DFT results

Q: What does r²SCAN give for Cd3Hg4S3Se4 in R3m, no. 160?
A: The formation enthalpy is -0.3 eV atom⁻¹.

Task: estimate the HSE result for Sr4Au3Sb in I4/mmm, no. 139 (+2% (001) biaxial strain, out-of-plane dimension fixed).
Answer: density of states within about 0.2 eV of the Fermi energy 0.469 states/eV per atom, strain energy E_s 7.001 meV per atom and mean in-plane stress σ_∥ (positive = tensile) 1.708 GPa

Q: What does r²SCAN give for HfAg4Zn in F-43m (on the lattice of HfLi4Zn)?
A: The density of states within about 0.2 eV of the Fermi energy is 0.249 states/eV per atom.

Q: What does GGA-PBEsol give for CrPt6Sb in P4/mmm, no. 123?
A: The formation enthalpy is -0.2 eV atom⁻¹.

Q: What does optB88-vdW+SOC give for LiFeI4 in P2/m, no. 10 (ferromagnetic)?
A: The calculated band gap E_g is 0.0 eV.

Q: What does r²SCAN give for BaPbAl4O8 in Pm, no. 6?
A: The mean atomic volume is 15 A^3/atom.

Task: estimate the HSE result for CaGeTe2 in Fd-3m, no. 227.
Answer: crystallographic density D_x 5.129 g/cm³, average distance from each atom to its closest neighbor 3.065 Å and lattice parameter a 12.40 Å

Task: estimate the PET-OMat-S+D3(BJ) (machine-learned potential) result for C2H2N2Se in Pnma, no. 62 (remark: doubtful: it relaxed to a cell whose proportions differ from the given one's by over 8%).
Answer: mean atomic volume 15 A^3/atom

Task: estimate the PET-OMat-S (machine-learned potential) result for SrAuIn in Pnma (+0.75% biaxial strain in the (001) plane).
Answer: mean atomic volume 27 A^3/atom

Task: estimate the MACE-MPA-0 (machine-learned potential) result for Ca3LaSe4 in Cmmm, no. 65.
Answer: bulk modulus K 50 GPa

Q: What does DFT-LDA give for MnRhCoGe in F-43m, no. 216 (-1% [111] uniaxial strain)?
A: The calculated band gap E_g is 0.0 eV.

Task: estimate the WC result for NiPt3Si8 in Pm-3m, no. 221 ((110) plane strained biaxially by +2.4%).
Answer: reflectance (589 nm) 43.74 %, n(193 nm) 2.174 and imaginary part of the refractive index at 193 nm 2.340

Q: What does MACE-MPA-0 (machine-learned potential) give for Al8As3Sb5 in R3m, no. 160 (R3m atomic arrangement with 38% mixed pairs)?
A: The energy per atom referenced to the R3m-ordered phase with 25% unlike pairs is -1.048 meV per atom.

Task: estimate the r²SCAN result for Ta3NbRu3Co in Amm2, no. 38 (+3% [100]/[001] shear strain).
Answer: average distance from each atom to its closest neighbor 2.593 Å, shortest Ta–neighbor distance in the first coordination shell 2.494 Å and maximum distance from Ta to its first-shell neighbors 3.188 Å

Task: estimate the DFT-LDA result for Ti2Co4NiIr in P4/mmm, no. 123 (in the unit cell of Ti2Co4IrPt).
Answer: magnetic moment per atom 0.2 μ_B/atom

Task: estimate the GGA-PBEsol result for V4C3O in R-3m, no. 166.
Answer: calculated band gap E_g 0.0 eV

Q: What does r²SCAN-L give for Mg2Hg2ZnSe5 in Imm2, no. 44?
A: The formation enthalpy is -0.8 eV atom⁻¹.

Task: estimate the r²SCAN+rVV10 result for C14H24N2NiO15P4 in C2/c, no. 15 (+2% (001) biaxial strain, out-of-plane dimension fixed).
Answer: average distance from each atom to its closest neighbor 1.170 Å, shortest N–neighbor distance in the first coordination shell 1.333 Å and maximum distance from N to its first-shell neighbors 1.349 Å

Task: estimate the HSE result for La3Pd4Ga4 in Immm.
Answer: formation enthalpy -0.9 eV atom⁻¹

Q: What does BEEF-vdW give for Fe7Co3PdNi3 in P4mm (+1.8% shear strain between [001] and [100])?
A: The magnetic moment per atom is 1.8 μ_B/atom.

Q: What does GGA-PBEsol give for BaGa2In2O7 in R32, no. 155?
A: The electron band mass is 0.44 m₀.

Q: What does GGA-PBEsol give for Ca4SSe3 in R-3m, no. 166?
A: The formation enthalpy is -2.1 eV atom⁻¹.

Task: estimate the PBEsol+DMFT result for Ir3Fe in Cmcm, no. 63 ((001) plane strained biaxially by +1%).
Answer: largest local d moment surviving at long times in the paramagnet 1.079 μB, max. d-shell μ_inst 2.130 μB and quasiparticle mass renormalization 1.567

Q: What does PBE0 give for LaAlSe2 in Cm, no. 8?
A: The mean atomic volume is 25 A^3/atom.